Crystal & Symmetry & Case & measured & Method & Calculated minimum direct energy gap [eV] \\
\hline
GaAlAsSb & R3m, No. 160 & - & - & HSE06@PBE & 1.040 \\
ZnCdTe2 & I-42d & - & - & HSE06@PBE & 1.752 \\
ordered Mg$_{0.75}$Zn$_{0.25}$O & P4/mmm, No. 123 & - & - & TPSS & 3.976 \\
rutile ZnF2 & P42/mnm & +2.25% shear strain between [001] and [100] & unstrained ZnF2 (P42/mnm): band gap = 7.0 eV & PBE+D3(BJ) & 3.439 \\